Calculated properties

crystal & space group & method & result \\
\hline
Ni$_{5}$Si & C2/m & PBEsol & volume 10.4 Å³ per atom \\
LaScRh$_{2}$Te$_{2}$ & P-4m2 & SCAN+rVV10 & formation energy -1.20 eV per atom \\
Y$_{2}$CuAgSe$_{4}$ & Pm & r²SCAN & lattice constant a 6.602 Å; lattice constant b 4.149 Å; lattice constant c 7.205 Å; density 5.596 g/cm³; mean distance to the nearest neighbour 2.573 Å; β of the conventional cell 90.46 ° \\
K$_{2}$NaSnOF$_{5}$ & I4mm & r²SCAN & hole mass (harmonic mean over directions) 2.887 m_e \\